DFT results

crystal	space group	case	method	d_Zr–C (3 nearest C) [angstrom]	k_stretch(Zr–C) for the 3 nearest C atoms [eV/Å²]	separation between zirconium and its 4th closest neighboring carbon atom [angstrom]	bond-stretching force constant k between Zr and its 4th closest C atom [eV/Å²]
4H-SiC	P63mc	Zr on Si's site, 4H polytype, quasi-cubic (k) Si site, neutral	r2SCAN	2.10	13.9	2.14	12.2